First-principles data

| Crystal | Symmetry | Theory | Result |
|---|---|---|---|
| La3Au2N | C2/c, no. 15 | DFT-r2SCAN | plasma frequency 1.95 eV; rms Fermi velocity 2.52 ×10⁵ m/s; resistivity times mean free path 36.3 ×10⁻¹⁶ Ω m²; lowest plasma frequency 1.76 eV; highest plasma frequency 2.06 eV; resistivity times mean free path along best axis 31.2 ×10⁻¹⁶ Ω m² |
| CaMg6NiO8 | P4/mmm, no. 123 | r2SCAN+U | mean electron mass 4.90 m_e |
| Nb4Ir5Al | P4/mmm | DFT-r2SCAN | electrons per atom (filled shells, Nb 4d) 4.1; band centre from the Fermi level (filled shells, Nb 4d) -2.74 eV; electrons per atom (filled shells, Ir 5d) 7.9; band centre from the Fermi level (filled shells, Ir 5d) -3.27 eV; electrons per atom (filled shells, Al 3p) 2.2; band centre from the Fermi level (filled shells, Al 3p) -4.79 eV |
| TaNb6W3 | P21/m, no. 11 | DFT-r2SCAN | mean Bader basin volume (Ta) 18.5 Å³; mean Bader basin volume (Nb) 15.7 Å³; mean Bader basin volume (W) 20.0 Å³ |